Computed values

HSE12s run on LaTaO4 (I4_1/a) finished: calculated energy gap = 6.52 eV
PBEsol run on AlSc2CSn (P4/mmm) finished: volume per atom = 16.7 A^3/atom
HSE06 run on VMoSiGe3 (Cm) finished: calculated energy gap = 0.00 eV
rev-vdW-DF2 run on CS2 (Cmce), at 0.5 GPa finished: calculated minimum direct band gap = 2.656 eV